Q: What does HSE06 hybrid DFT give for Au4K4Se7S in Imm2, No. 44?
A: The energy of mixing from KAuSe2 and KAuS2 in the P4/mbm structure is 2.220 meV/atom.

Task: estimate the HSE06 hybrid DFT result for AuKSeS in I4/m, No. 87.
Answer: energy of mixing from KAuSe2 and KAuS2 in the P4/mbm structure 4.261 meV/atom